formula  space group  system  theory  remark  result
RhAl  No. 221  Rh_i  r2SCAN + defect scattering theory  not checked against measurements; a host atom left its site as it relaxed  residual resistivity in the dilute limit 46.3 μΩ cm per at.%
the gas-phase dissociation TiMeCl3⁺ → TiMeCl2 + Cl⁺  -  -  ωB97M-V//ωB97X-D3(BJ)  not checked against measurements  dissociation energy at 0 K 7.05 eV
Ru(tmm)(CO) adsorbed on Ru(10-15)  -  tmm: trimethylenemethane  r2SCAN+rVV10//rev-vdW-DF2  the same calculation in rev-vdW-DF2 missed its lab check  formation energy (against Ru(s), CH4(g), H2O(g) and H2(g)) 3.26 eV
aqueous-phase hydrolysis of the Nb-O linkage by H3O⁺ in the NbO(OH)2-ONbO(OH)2 cluster representing Nb2O5  -  hydrolysis reaction, 3 additional explicit waters, etchant concentration 1 mol/L  PBE0-D3(BJ)/SMD//B3LYP-D4  this method missed its lab check; rough, as its top isn't a saddle; the metal has fewer neighbors than in many solids, so may react far more easily than its film; the metal may hold too few waters; ωB97M-V's barriers on metals are below measured ones; forms with a further bridge, which can be much lower, were left out  Gibbs energy barrier at 25 °C (largest rise from the reactants or any minimum reached first) 44.2 kJ/mol; log10 of the Eyring rate per bond in s⁻¹ (25 °C, 1 mol/L of etchant) 5.0
amorphous In-Ga oxide (In:Ga = 1:5)  -  O atom (bonded to 3 Ga; 3.48 Å from the defect) at an O vacancy holding one H (charge +1; as H on metal; the missing O was bonded to 3 Ga; nearest metals Ga at 1.8 Å, Ga at 2.2 Å, Ga at 2.3 Å, Ga at 2.8 Å and Ga at 3.4 Å)  LAK on r2SCAN geometries  such values missed their lab check; a learned potential made the glass  quadrupole coupling C_Q of ¹⁷O 4.77 MHz
parallel two-layer InSe with the top layer sliding from BccB to CaaC over an AbbA bottom layer  -  biaxial strain ε = -4%, site order: bottom to top, uppercase = anion  optB86b-vdW  not checked against measurements; sensitive to the choice of valence shells  energy of a shear domain wall (Frenkel-Kontorova model) 0.601 eV/nm; energy of a tensile domain wall (Frenkel-Kontorova model) 1.050 eV/nm; width of a tensile domain wall (Frenkel-Kontorova model) 6.64 nm
hydroxylated (101) surface of α-cristobalite SiO2, 4.9 OH nm⁻², all single silanols  -  reaction O-H* + NiCp2 → O-Ni(C5H5)* + CpH (first ligand exchange), 1.63 nm² supercell  RPBE//r2SCAN+rVV10  not checked against measurements  adsorption energy before reaction (negative if bound) 0.17 eV; reaction energy (from the separated reactants to the separated products) 0.69 eV; reaction energy (from the separated reactants to the separated products, at the best site found) 0.49 eV
a 4-atom Mo cluster on Si(111), with one CH3 on each top Si atom  -  lowest form found, unreacted with the surface  GGA-PBEsol  the same calculation in r2SCAN+rVV10 missed its lab check; rests on an intact structure that is metastable against reacting with the surface  energy per atom relative to the bulk metal 3.82 eV; binding energy per atom against free atoms (positive if bound) 3.29 eV; energy to split into adsorbed clusters of 2 and 2 atoms 3.50 eV